Crystal; Symmetry; Theory; Surface energy [J/m2]
Ge1 Mg1 N2(102) slab; I-42d; r2SCAN+rVV10; 2.24